Computed values

According to r2SCAN meta-GGA, Na2Ni2PdSe4 (space group C2/m) has a Pd–neighbour distance averaged over the 4 closest atoms of 2.469 Å and a Ni–neighbour distance averaged over the 4 closest atoms of 2.318 Å.
According to r2SCAN+rVV10, PdGeS2Se (space group C2/m) has a Pd–neighbour distance averaged over the 4 closest atoms of 2.392 Å.